Within PBE, zinc-blende AlP in F-43m (+0.8% biaxial strain in the (001) plane) is found to have a conduction-band effective mass of 0.34 m₀.
BaAl$_{2}$ZrO$_{6}$ in Imm2 was studied in PBEsol, where its conduction-band effective mass equals 1.50 m₀.
Within PW91, tantalum pentoxide in Cmmm (remark: doubtful) is found to have a conduction-band effective mass of 0.42 m₀.
Within rVV10, SnBiSbS4 in R3m is found to have a conduction-band effective mass of 0.23 m₀.
Within PBEsol, BaSr$_{2}$Sn$_{3}$O$_{9}$ in P4/mmm ((001) in-plane biaxial strain of +0.8%) is found to have a conduction-band effective mass of 0.18 m₀.
Within PBE, LuGa$_{2}$AlO$_{6}$ in R3 is found to have a conduction-band effective mass of 0.32 m₀.
potassium hexafluoronickelate(IV) in Fm-3m (using the Rb$_{2}$NiF$_{6}$ cell parameters) was studied in PBEsol, where its conduction-band effective mass equals 3.71 m₀.
MgAl$_{2}$ZrO$_{6}$ in R32 was studied in PBE, where its conduction-band effective mass equals 0.66 m₀.